Computed values

Ca4PtGe3 (Pmm2, no. 25) by r2SCAN → elastic constant (C11) 80.3 GPa, elastic constant (C12) 30.3 GPa, elastic constant (C13) 38.8 GPa, elastic constant (C22) 93.7 GPa, elastic constant (C23) 29.9 GPa, elastic constant (C33) 96.8 GPa
La3Au2Zn4 (C2/m, no. 12) by r2SCAN → elastic constant (C44) 21.5 GPa, elastic constant (C55) 23.3 GPa, elastic constant (C66) 19.7 GPa, elastic constant (C15) -14.6 GPa, elastic constant (C25) -6.9 GPa, elastic constant (C35) -14.4 GPa
WFe6Al5 (Cmmm, no. 65) by r2SCAN → elastic constant (C44) 138 GPa, elastic constant (C55) 130 GPa, elastic constant (C66) 56.9 GPa
SiAsSe3 (R-3, no. 148) by r2SCAN+rVV10 → elastic constant (C11) 73.9 GPa, elastic constant (C12) 20.7 GPa, elastic constant (C13) 5.6 GPa, elastic constant (C33) 13.2 GPa, elastic constant (C44) 3.3 GPa, elastic constant (C14) -0.1 GPa
C32H28MnO10 (P-1) by r2SCAN+rVV10 → elastic constant (C44) 29.1 GPa, elastic constant (C55) 11.6 GPa, elastic constant (C66) 14.0 GPa, elastic constant (C14) -8.2 GPa, elastic constant (C15) 3.9 GPa, elastic constant (C16) -6.5 GPa
SnSbAs2 (Cm, no. 8) by r2SCAN+rVV10 → elastic constant (C44) 53.1 GPa, elastic constant (C55) 30.4 GPa, elastic constant (C66) 4.5 GPa, elastic constant (C15) -12.5 GPa, elastic constant (C25) 25.2 GPa, elastic constant (C35) 20.6 GPa
Rh2CuB (Cmcm, no. 63) by r2SCAN → elastic constant (C11) 294 GPa, elastic constant (C12) 194 GPa, elastic constant (C13) 173 GPa, elastic constant (C22) 265 GPa, elastic constant (C23) 180 GPa, elastic constant (C33) 429 GPa
Ba3Au2Al7 (R-3m, no. 166) by r2SCAN → elastic constant (C11) 94.9 GPa, elastic constant (C12) 25.4 GPa, elastic constant (C13) 39.5 GPa, elastic constant (C33) 101 GPa, elastic constant (C44) 36.6 GPa, elastic constant (C14) -4.0 GPa
C9H11AlO2S (P-1, no. 2) by r2SCAN+rVV10 → elastic constant (C24) 1.4 GPa, elastic constant (C25) -0.3 GPa, elastic constant (C26) 0.1 GPa, elastic constant (C34) -3.2 GPa, elastic constant (C35) -1.3 GPa, elastic constant (C36) -0.1 GPa
MgFeF6 (P-1, no. 2) by r2SCAN+U → elastic constant (C45) -1.9 GPa, elastic constant (C46) -2.9 GPa, elastic constant (C56) -28.1 GPa
ZnInAlTe3Se (P1, no. 1) by r2SCAN+rVV10 → elastic constant (C24) 2.8 GPa, elastic constant (C25) -0.4 GPa, elastic constant (C26) -2.9 GPa, elastic constant (C34) 3.2 GPa, elastic constant (C35) 3.7 GPa, elastic constant (C36) -1.4 GPa
V2Al3 (C2/m, no. 12) by r2SCAN → elastic constant (C44) 152 GPa, elastic constant (C55) 107 GPa, elastic constant (C66) 132 GPa, elastic constant (C15) 18.0 GPa, elastic constant (C25) -8.0 GPa, elastic constant (C35) -12.3 GPa